When AuHfTiO5 in Pmmn is calculated with r2SCAN+U, the V/N is 11.6 Å3/atom.

We ran r2SCAN+rVV10 on As2 Mn1 Te4 in R-3m and found that its V/N is 28.7 Å3/atom.

We ran r²SCAN on lanthanum monofluoride in P-3m1 and found that its V/N is 24.7 Å3/atom.

When Al4 C2 Si1 in P2₁/c is calculated with r²SCAN, the V/N is 13.2 Å3/atom.